Calculated properties

Formula  Space group  Theory  Result  experiment
B2 TlCl  -  r2SCAN+rVV10  theoretical least direct gap 2.36 eV  smallest direct gap = 3.42 eV
ZrIrBi  F-43m  r2SCAN+rVV10  magnetic moment 0.00 μB per atom  -